DFT results

LaYTaNbO₈ (space group C2, #5) by LDA => mean distance from Ta to its 4 nearest neighbours 1.888 Å, mean distance from Nb to its 4 nearest neighbours 1.870 Å
In₂TaVO₈ (indium tantalum vanadium oxide) (space group Amm2, #38) by PBEsol => mean distance from Ta to its 4 nearest neighbours 1.844 Å